crystal & symmetry & system & theory & result \\
\hline
Mg$_{5}$La$_{2}$Y & C2/m, no. 12 & point defect Zr$_\text{Y}$, substitution level 1/4 & sX-LDA & density of states within about 0.4 eV of the Fermi energy 0.764 states/eV per atom \\
(010)-oriented YScIn$_{2}$N$_{4}$ surface & P2$_{1}$/m, no. 11 & 8.3 Å thick & HISS & computed smallest direct gap 1.334 eV \\